DFT results

formula, space group, system, functional, remark, result
NaBaAgSnSe4, I-4, -, GGA-PBEsol, -, mean electron effective mass 0.21 electron masses
magnesium lanthanum phosphide MgLa2P2, P4/mbm, "(101) facet, 10.6 Å film", GGA-PBEsol, doubtful: the gap is so narrow that the bands may be crossed or inverted, calculated smallest direct gap 0.069 eV
Ti4CoZn3, P4/mmm, "(110) surface, 6.4 Å film", GGA-PBEsol, -, density of states within about 0.2 eV of the Fermi level 1.043 states/eV per atom; spin polarisation near the Fermi level -1.59 %; largest spin moment on one atom 0.896 μB
W-Mo-Cr compound WMo2Cr, P4/mmm, "(110) facet, 6.5 Å film", r²SCAN, -, density of states within about 0.2 eV of the Fermi level 0.878 states/eV per atom
Ga2PAs, P21/m, "(010) surface, 9.8 Å film", r²SCAN+SOC, -, ionization potential 5.2 eV
Pb4CdSTe4, R-3m, "(11-20) facet, 8.8 Å film", GGA-PBEsol, -, surface energy 0.3 J/m²
Sb2AsS2, -, "point defect S(Sb)^{0} (3-fold site) in a sheet, 30-atom cell, from the pure elements", r²SCAN, -, formation energy 0.7 eV
orthorhombic Ag3Sn, -, "(100) facet, 4.8 Å film", GGA-PBEsol, doubtful, work function 4.5 eV
LaAl2C2, P-3m1, "(10-11) surface, 8.2 Å film", GGA-PBEsol, -, density of states within about 0.2 eV of the Fermi level 0.264 states/eV per atom
calcium magnesium molybdenum oxide CaMgMo2O8, P2, -, r²SCAN, doubtful, hole mass (harmonic mean over directions) 3.329 m_e
yttrium rhodium arsenide YRh2As2, P4/nmm, -, OFR2, -, density of states within about 0.2 eV of the Fermi level 0.603 states/eV per atom
Ba8Ca, I4/mmm, "(101) surface, 11.2 Å film", LDA, -, work function 2.4 eV
A15 Mo3Ir, -, "point defect Pt(Ir), 1 in 8", TM, -, density of states within about 0.4 eV of the Fermi level 1.090 states/eV per atom
titanium cobalt palladium antimonide Ti8Co2PdSb4, C2, "point defect Ta(Ti), 1 in 16", HSE, -, density of states within about 0.4 eV of the Fermi level 0.544 states/eV per atom
Hf-Pd-Cu compound HfPdCu, I4mm, "(100) facet, 8.4 Å film", GGA-PBEsol, -, density of states within about 0.2 eV of the Fermi level 0.740 states/eV per atom
ordered Zr0.8Ti0.2Zn, P4/mmm, "(110) facet, 6.9 Å film", r²SCAN+D3(BJ)-ATM, -, work function 4.1 eV
Mn-Ir compound MnIr8, I4/mmm, "point defect Ni(Ir) (next to 10 Ir and 2 Mn), 1 in 24", r²SCAN, -, substitution energy 0.3 eV
In6Sn7, R-3m, "(10-11) surface, 10.9 Å film", WC, -, density of states within about 0.2 eV of the Fermi level 0.529 states/eV per atom
Zn3Sb2, P-1, "S substituting for Sb (site 2 of 2), 1 in 12", GGA-PBEsol, -, density of states within about 0.4 eV of the Fermi level 0.130 states/eV per atom
cesium lithium antimonide Cs2LiSb, Cmcm, -, GGA-PBEsol, -, bulk modulus 13 GPa
cesium technetium fluoride Cs2TcF6, P-3m1, "(11-20) facet, 12.4 Å film", GGA-PBEsol, -, work function 4.0 eV
scandium cobalt boride Sc2Co6B, Fm-3m, "point defect V(Sc)^{0}, 36-atom cell", GGA-PBEsol, -, density of states within about 0.4 eV of the Fermi level 1.118 states/eV per atom; spin polarisation near the Fermi level -55.49 %; net spin moment of the cell 20.93 μB; largest spin moment on one atom 1.126 μB
Cr-Pd compound Cr3Pd, Pm-3n, -, r²SCAN, -, lattice constant a 4.611 Å; density 8.889 g/cm³; mean distance to the nearest neighbour 2.374 Å; mean distance from Pd to its 12 nearest neighbours 2.578 Å
ruthenium gallium boride Ru2GaB, C2/c, "point defect Pt(Ru), 1 in 12", HSE, doubtful: it includes the strain energy of another functional's geometry, substitution energy 0.3 eV